{"compound": "amorphous In-Ga-O with In:Ga = 1:5", "system": "O atom (neighbours Ga at 1.79 Å (which has 4 O), In at 2.00 Å (4 O); 2.5 Å from the defect) at an O vacancy (charge +2; the missing O was bonded to 4 Ga; nearest metals Ga at 2.2 Å, Ga at 2.3 Å, Ga at 3.1 Å, Ga at 3.1 Å and Ga at 3.1 Å)", "method": "LAK ΔSCF on r2SCAN geometries", "remark": "not checked against measurements; a learned potential made the glass; includes a lasting rearrangement of the glass; without the cell's charged background, about 0.2 eV higher per unit of positive charge", "O 1s BE shift vs. mean O BE of the defect-free film [eV]": -0.98}
{"compound": "HfZrO4", "space_group": "Pc", "system": "Fe on Hf's site, polar orthorhombic phase, Hf and Zr in alternate (001) planes, charge +1, spin 5/2, about C1 symmetry, nucleus: O with 1 Fe at 1.86 Å and 2 Zr at 2.10 to 2.25 Å, 1.86 Å from the atom with the most spin", "method": "hybrid DFT (HSE06)", "remark": "a lower, rearranged state exists", "p-projected spin magnetization within the atom's PAW sphere [electrons]": 0.024}